DFT results

- V_Ga-H complex near the interface of Al2O3 on As-terminated In0.5Ga0.5As(001), 5.4 Å into the In0.5Ga0.5As from interface 1, the upper As-terminated (001) face of In0.5Ga0.5As against Al2O3: DFT-r2SCAN (remark: one site in one model; includes a wider rearrangement of the stack; the same calculation in HSE06 missed its lab check) 0/-2 CTL relative to the In0.5Ga0.5As VBM 0.03 eV